DFT results

| formula | symmetry | system | functional | remark | result |
|---|---|---|---|---|---|
| NaAg3ZrSe2S2 | Cmm2 | - | PBEsol | - | ΔH_f -0.73 eV atom⁻¹ |
| As2S2O | C2 | - | rev-vdW-DF2 | doubtful | volume per atom 23.4 Å³/atom |
| Ni3CuSn3 | Cm | (010) surface, film thickness 10.1 Å | r²SCAN | - | work function 4.57 eV |
| D03 Fe3Ga | Fm-3m | Ni-for-Ga substitution (Ni(Ga)), doped with 25% nickel | PBEsol | - | cell parameter a 5.663 Å; ⟨d⟩ from the doped site to its 8 NNs 2.418 Å; relative change in mean atomic volume -0.182 % |
| Ti2PBi | P63/mmc | - | r²SCAN | - | DOS near E_F (about ±0.2 eV) 0.384 states/eV per atom |
| Ge3Si | R-3 | neutral Ge self-interstitial (Ge(i)), supercell size: 64 atoms, chemical potential limit: Si-rich | MACE-MPA-0 (machine-learned potential) | doubtful: the cell, or its vacuum, may be too small for this result | defect formation enthalpy ΔH_f 2.19 eV |
| Sn3Ge7Si2 | C2 | neutral missing Ge atom (v(Ge)) (site 3 of 6), relative to the pure elements, supercell of 36 atoms | r²SCAN | - | defect formation enthalpy ΔH_f 2.77 eV |
| Ag3Te2 | P-42_1m | (001) surface, film thickness 10.2 Å | HSE03 | - | DOS near E_F (about ±0.2 eV) 0.489 states/eV per atom |
| SnGe2 | I4_1/amd | Al-for-Sn substitution (Al(Sn)), substituted fraction x = 1/10 | N12 | doubtful: it includes the strain energy of another functional's geometry | ΔE_sub 0.39 eV |
| Y5Sc3As8 | R-3m | neutral missing Y atom (v(Y)) (site 1 of 3), relative to the pure elements, supercell of 32 atoms | HSE06 | doubtful: it includes the strain energy of another functional's geometry | defect formation enthalpy ΔH_f 7.16 eV |
| PdNi5 | P-3m1 | Pt-for-Ni substitution (Pt(Ni)) (site 3 of 3), doped with 20% platinum | WC | - | DOS near E_F (about ±0.4 eV) 1.474 states/eV per atom; spin polarization ratio near the Fermi energy -59.25 %; total spin magnetic moment of the cell 3.226 Bohr magnetons; maximum local spin moment 0.782 Bohr magnetons |
| stannite copper cadmium germanium selenide | I-42m | As-for-Se substitution (As(Se)), substituted fraction x = 1/16 | PBEsol | - | computed electronic gap between occupied and empty levels 0.000 eV |